Simulation summary

PBEsol ΔSCF on r2SCAN+rVV10 geometries run on bare RuAl(110), Br atom (bonded to Si, and to Ru of the surface; one of 2 alike) of intact adsorbed SiBr4, coverage 1.00 per nm² (remark: not checked against measurements; at best metastable, as a reacted form is lower) finished: BE(Br 3d5/2) + Φ(adsorbate-free surface) − BE(Br 3d5/2, Br bonded to Si in SiBr4 gas) = -1.35 eV
r2SCAN ΔSCF on r2SCAN+rVV10 geometries run on bare Cu(111) surface, Br atom (in BBr2; bonded to B) of reacted BBr3 (split into BBr2 (on Cu) and Br (on Cu)), coverage 1.14 × 10¹⁴ cm⁻² (remark: not checked against measurements; other products may be lower) finished: BE(Br 3d5/2) + Φ(adsorbate-free surface) − BE(Br 3d5/2, Br bonded to B in BBr3 gas) = -2.64 eV, Br 3d5/2 binding-energy shift excluding final-state relaxation, relative to Br bound to B in gaseous BBr3 and aligned to the vacuum level by adding the adsorbate-free work function = 0.12 eV, final-state effect on the Br 3d5/2 core-electron binding energy shift from Br bonded to B in gaseous BBr3, with energy scales aligned by adding the adsorbate-free surface's work function = -2.76 eV
r2SCAN ΔSCF on r2SCAN+rVV10 geometries run on hydroxylated monoclinic HfO2(-111), with 2.3 terminal OH and 2.3 bridging OH per nm², Br atom (bonded to Hf of the surface; accepting an H bond from O) of reacted HfBr4 (split into Br3Hf (on Hf and O) and Br (on Hf)), coverage 0.76 per nm² (remark: not checked against measurements; other products may be lower) finished: ΔEB(Br 3d5/2) relative to Hf-bonded Br in HfBr4 gas = -3.14 eV, Br 3d5/2 XPS shift due to initial-state effects, relative to Hf-bound Br in HfBr4 vapor = -2.08 eV, final-state term of ΔBE(Br 3d5/2) vs. gas-phase HfBr4 (reference Br bonded to Hf) = -1.06 eV